CF adsorbed on Ru(0001), with a full layer of H in fcc hollows, coverage 0.99 per nm², intact | rev-vdW-DF2 (remark: at best metastable, as a reacted form is lower in r2SCAN+rVV10; a bond of the surface opens) | shortest bond from adsorbate C to surface Ru 2.01 Å